Crystal  Space group  System  Functional  Remark  Result
orthorhombic Al4CoRa  #51  -  r2SCAN  -  E_form -0.27 eV atom⁻¹
LiBe2GaSe4  I-4  neutral Ga vacancy, Ga-rich  r2SCAN  -  E_f 4.72 eV
Cd3(SO4)F4  P-3  -  HSE06+D3  -  E_form -1.86 eV atom⁻¹
tetragonal Al9Ir9Ba2  #129  -  r2SCAN+rVV10  -  magnetization M 0.00 μB per atom
orthorhombic TiO(NO3)2 (titanium oxynitrate)  #43  -  r2SCAN+U+rVV10  -  magnetization M 0.00 μB per atom
monoclinic RuBa3O6  #14  (11-1) surface plane  r2SCAN+rVV10  from the mean of two faces 0.6 eV apart; about 0.7 eV more on a face of like energy  semilocal electron affinity χ = E_vac − EC 3.73 eV; ionisation energy I at the semilocal level 3.84 eV
rhombohedral ZrYAs2  #166  -  r2SCAN  -  r2SCAN full-QHA average linear CTE at room temperature 10.1 10⁻⁶/K; fraction of the positive contribution to thermal expansion canceled by modes with negative Grüneisen parameters at room temperature (r2SCAN) 0.00 %
hexagonal In2Ti5B8  #187  -  r2SCAN  -  volume per atom 11.0 Å^3/atom
monoclinic Mo2WNb2O14  #12  -  r2SCAN+rVV10  -  ρ 4.79 g/cm^3; atomisation energy per atom 6.30 eV atom⁻¹
orthorhombic GaBi3O6  #36  (110) surface plane  r2SCAN  -  IP 5.56 eV
trigonal Ga3Ni2  #164  point defect H_i  r2SCAN  -  change in total magnetization of the cell upon insertion of one H atom 0.00 μ_B
ZnHfZrN3  R3m  -  r2SCAN  -  volume per atom 12.1 Å^3/atom